Task: estimate the r2SCAN+rVV10 result for tetrakis(dimethylamido)hafnium adsorbed on W(110)-(2×1)-O (0.5 ML, threefold hollow sites) (A = 1.13 nm² per cell) (remark: the adsorbed molecule has a nearly broken bond).
Answer: shortest distance from the molecule's Hf to the surface's W 3.13 Å